First-principles data

crystal  system  method  remark  copper-63 isotropic hyperfine parameter [MHz]
α-quartz SiO2  interstitial copper atom, charge +2, spin 1/2, about C1 symmetry, nucleus: Cu with 4 O at 1.89 to 2.26 Å, part of the defect and with the most spin  DD-PBE0 on HSE06 geometries  transition-metal guests' couplings missed their lab check; much of the isotropic part may be the PAW potential's error; the orbital term is left out, and may be large  78.8